Calculated properties

## Ba2AuBi (Fm-3m)
DFT-r2SCAN results
density: 7.76 g/cm³
energy above competing phases: 26 meV/atom
cohesive energy: 3.48 eV/atom

## Os₂ThSiC (#63)
DFT-r2SCAN results
density: 13.59 g/cm³
energy above competing phases: -52 meV/atom
cohesive energy: 7.48 eV/atom
states at Fermi level: 0.34 per eV per atom

## BeCd₄Se₅ (#82)
DFT (LDA) results
density: 5.79 g/cm³
energy above competing phases: 13 meV/atom

## Zn8Ga16Ge7N32Te (I-42m), no spin
r²SCANh results
density: 6.16 g/cm³